DFT results

| compound | system | functional | result |
|---|---|---|---|
| the first intermediate in the aqueous cleavage of the Ge-Ge bond of Ge(OH)3-GeH3 (a cluster model of germanium) by HF2⁻ with NH4⁺ | 3 further explicit waters, etchant at 1 mol/L, its parts already together, associative path; at this point: adduct | ωB97M-V/SMD//B3LYP-D4 | Ge–Ge(leaving group) Wiberg bond index 0.90; q_IAO(central Ge) 1.36 e; IAO partial charge of the leaving germanium atom 0.24 e; WBI of the newly formed Ge–F bond 0.32 |
| first intermediate in the aqueous cleavage of the Ge-Ge bond of Ge(OGeH3)2(GeH3)-GeH3 (a cluster model of germanium under its native oxide) by OH⁻ | 3 further explicit waters, etchant at 1 mol/L, associative path; at this point: adduct | ωB97M-V/SMD//B3LYP-D4 | Ge–Ge(leaving group) Wiberg bond index 0.91; q_IAO(central Ge) 0.92 e; IAO partial charge of the leaving germanium atom 0.22 e |
| transition state in the aqueous oxidation of the Ge-Ge bond of Ge(SiH3)2(OH)-GeH3 (a cluster model of SiGe) by H2O2 | 3 further explicit waters, etchant at 1 mol/L, one-step oxidation; at this point: 2 Ge-O bonds form, Ge-Ge breaks and O-O breaks | ωB97M-V/SMD//B3LYP-D4 | Ge–Ge(leaving group) Wiberg bond index 0.81; q_IAO(central Ge) 0.47 e; IAO partial charge of the leaving germanium atom 0.30 e; bond order (Wiberg) of the nascent Ge–O bond 0.31 |
| first transition state in the aqueous cleavage of the Ge-Ge bond of Ge(OH)F2-GeH3 (a cluster model of germanium) by HF | 3 further explicit waters, etchant at 1 mol/L, associative path; at this point: Ge-F forms and H transfer | ωB97M-V/SMD//B3LYP-D4 | Ge–Ge(leaving group) Wiberg bond index 0.90; q_IAO(central Ge) 1.42 e; IAO partial charge of the leaving germanium atom 0.33 e; bond order (Wiberg) of the nascent Ge–F bond 0.16 |